First-principles data

| formula | symmetry | theory | volume [Å³/atom] |
|---|---|---|---|
| Sn3GeSe4 | P2/c | PBEsol | 25 |
| Cs2HfBrCl4I | I4mm | PBEsol | 34 |